Computed values

adsorbed GeH4 on β-Si3N4(0001) with surface densities of 6.0 nm⁻² OH and 6.0 nm⁻² NH, adsorbed as the whole molecule, 0.67 per square nanometre | rev-vdW-DF2//r2SCAN+rVV10 (remark: not checked against measurements; the surface is metastable, as it has a lower form) | E_ads (negative for stable adsorption) -0.21 eV
AlH2(CH3CH(CH3)O) adsorbed on Al-terminated γ-TiAl(110) | detailed balance with unit sticking on r2SCAN+rVV10//rev-vdW-DF2 (remark: the same calculation in rev-vdW-DF2 missed its lab check on binding energies; some starts fell apart, so it may be short-lived; the slab's lower magnetic state isn't used) | log10 k_des (s⁻¹) at 200 °C -9.3 | log10 k_des (s⁻¹) at 300 °C -4.5 | log10 k_des (s⁻¹) at 400 °C -1.2
SiFCH3* → SiCH3* + F* on Ru(0001) | rev-vdW-DF2 (remark: this method missed its lab check) | energy barrier for the surface reaction from the adsorbed initial state 0.81 eV
perovskite CaTiO3 with 2 interstitial H and 1 Ca vacancy in 8 formula units, lowest arrangement found, stress-free, space group P1 | r2SCAN+rVV10 (remark: not checked against measurements) | ⟨Ca–X⟩ bond length 2.453 Å | min. Ca bond length 2.299 Å | effective number of nearest neighbors around Ca 7.6 | Δr_max(Ca) from the ideal site 0.37 Å | ⟨Ti–X⟩ bond length 1.941 Å | min. Ti bond length 1.832 Å
a free-standing (001) film of 4 cation layers cut from polar orthorhombic (Pca21) HfO2, polar axis c, in-plane lattice relaxed, with areas as cut, bare, faces named by its polarization as cut | one-shot HSE06 on r2SCAN+rVV10 orbitals and geometries (remark: not checked against measurements; the film left that phase as it relaxed, and what it became depends on the search; the k-mesh can miss a band edge) | ionization energy at the positive polar face 9.23 eV | ionization potential of the negatively polarized surface 9.23 eV | E_vac − E_CBM at the positive polar face 2.98 eV | electron affinity of the negative polar surface 2.97 eV | computed energy gap (counting any surface states) 6.25 eV
amorphous SiO2 with 4.1 OH per nm², reaction O-H* + MoO2Cl2 → O-MoO2Cl* + HCl at a full inhibitor layer of methanesulfonic acid (bound by MeSO3H + OH* → CH3SO3* + H2O; 3.4 per nm²), less one molecule per cell,, 1.45 nm² cell | HSE06-D3(BJ)//r2SCAN+rVV10 (remark: not checked against measurements; one patch of a glass that a learned potential made; the slab has a lower form) | saddle-point energy relative to the isolated reactants 0.25 eV | activation energy from the adsorbed state 1.09 eV | adsorbed-product state energy with respect to the isolated reactants 0.23 eV | ΔE_rxn (separated reactants → separated products) -0.15 eV
self-trapped holes (a peroxide at charge +2) in amorphous InGaZnO4 of low density (5.24 g/cm³), on atoms within a few Å of an O site at the top of the valence band, originally bonded to Ga at 1.88 Å, Zn at 1.94 Å, In at 2.01 Å | HSE06 (relaxed in HSE06) (remark: a learned potential made the glass; not checked against measurements, and a related check on crystals missed; one site in one model) | (0/2+) CTL below the CBM 1.88 eV | (+/2+) CTL below the CBM 1.55 eV | (0/+) CTL below the CBM 2.21 eV | (0/2+) CTL above the VBM 0.61 eV | (+/2+) CTL above the VBM 0.93 eV | (0/+) CTL above the VBM 0.28 eV
Cu (Fm-3m), Sn solute atom at the (100) surface, unreconstructed vicinal (9 -1 1) surface, steps along [011], terrace width 11.4 Å, one Sn per 7.6 Å of step length, Sn adatom attached to the step | GGA-PBEsol (remark: converged only to about 0.04 eV) | work-function shift Δφ with respect to the clean surface -0.05 eV
CCCC on the silicon-terminated PtSi(011) surface, Miller index referred to axes b < a < c | RPBE//rev-vdW-DF2 (remark: the same calculation in rev-vdW-DF2 missed its lab check) | energy of formation from CH4(g) and H2(g) 8.71 eV
gaseous SnCl2(NMe2)2⁺, doublet, cation of: dichlorobis(dimethylamido)tin | ωB97X-D3(BJ) | ZPE 4.515 eV
the reaction Ir(Me-amd)(CO)2* + O* → Ir(CH3NC(CH3)NCH2)(CO)2* + OH* on Ir(111), Me-amd: N,N'-dimethylacetamidinate | r2SCAN+rVV10//rev-vdW-DF2 (remark: this method puts whole depositions too far uphill) | ΔEr (each adsorbed species calculated separately) -0.20 eV
an isolated pair of neutral Al and Se atoms, lowest electronic state found, relative to the separate atoms | scalar-relativistic CCSD(T) (remark: not checked against measurements) | interaction energy at a separation of 1.2 Å 33.55 eV | interaction energy at a separation of 1.3 Å 21.65 eV | interaction energy at a separation of 1.4 Å 13.12 eV | interaction energy at a separation of 1.5 Å 7.086 eV | interaction energy at a separation of 1.6 Å 2.926 eV | interaction energy at a separation of 1.8 Å -1.628 eV
Co-substituted Pbca HfO2 (antipolar orthorhombic), Co/(all cations) = 3.12%, compensating O vacancy site fraction = 1.56%, zero external stress, random alloy modelled by one Hf31CoO63 SQS | r²SCAN (remark: not checked against measurements) | E − E_Pca2_1 -12.9 meV per formula unit
gaseous SeHF, name: fluorohydridoselenium | ωB97X-D3(BJ) | harm. freq. (mode 1/3, ascending) 686 cm-1 | harm. freq. (mode 2/3, ascending) 886 cm-1 | harm. freq. (mode 3/3, ascending) 2464 cm-1
amorphous Al2O3 surface at a coverage of 7.2 F atoms per nm², C atom (bonded to 2 H and C, and to Al of the surface) of intact adsorbed AlEt3, surface coverage 0.90 nm⁻² | r2SCAN+rVV10 (remark: one small patch, and a learned potential made the glass; the surface is metastable, as it has a lower form; partly dissociated, with a bond stretched by over 18%; a bond of the surface opens) | C-H bond distance 1.11 Å | bond length d(C-C) 1.53 Å | interatomic distance of the C-Al bond (adsorbate to substrate) 2.00 Å | vertical distance above the highest heavy atom of the adsorbate-free surface 0.5 Å
polar orthorhombic (Pca21) Hf0.5Zr0.5O2 with Al on 3.12% of the cation sites, Ga on 3.12% of the cation sites and compensating vacancies on 1.56% of the O sites, stress-free, one quasi-random Hf15Zr15AlGaO63 cell, uniform polarization reversal with the polar and spacer layers swapping roles | HSE06 on r2SCAN+rVV10 geometries | computed energy gap (at the transition state) 5.24 eV